Simulation summary

Crystal	Method	Remark	E_b of the adatom relative to the free atom (negative = bound) [eV]
single copper adatom on copper (111) with silver on a quarter of the top-layer lattice sites	DFT (PBEsol)	the same calculation in r2SCAN+rVV10 missed its lab check on metal adatoms; the added element's arrangement is assumed	-3.244
isolated Cu adatom on Ru(0001) with 25% Mg in the top layer	RPBE	the same calculation in r2SCAN+rVV10 missed its lab check on metal adatoms; the added element's arrangement is assumed	-2.953